{"compound": "Ag2TeS", "space_group": "Cmc21", "system": "(100) surface, 6.7 Å film", "method": "DFT-LDA", "computed band gap [eV]": 0.7}
{"compound": "Bi₃SbTe₂", "space_group": "C2/c, #15", "method": "HSE06 hybrid DFT", "computed band gap [eV]": 0.0}
{"compound": "Ga₃Al₂Sb₅(1 0 0) slab", "space_group": "C2, #5", "system": "14.5 Å thick", "method": "rev-vdW-DF2", "computed band gap [eV]": 0.5, "observed": "Al0.4Ga0.6Sb (alloy, F-43m): band gap = 1.16 eV (300 K, cast ingot, p-type 8.6e17 to 2.8e18 cm-3, optical)"}
{"compound": "MgB₂S₄", "space_group": "I4/m, #87", "method": "HSE06 hybrid DFT", "computed band gap [eV]": 3.2}